Simulation summary

crystal	case	method	remark	formation energy relative to Al(s), CH4(g), H2O(g) and H2(g) [eV]
Al(C5H7O2)(CH3) adsorbed on Ru(0001)	acac: acetylacetonate	RPBE//rev-vdW-DF2	the same calculation in rev-vdW-DF2 missed its lab check	4.88